First-principles data

[r²SCAN+D3(BJ)] C8H9NSe (P-1), at 1.5 GPa: frequency of the lowest Γ-point optical mode (negative values denote imaginary frequencies) = 60.50 cm⁻¹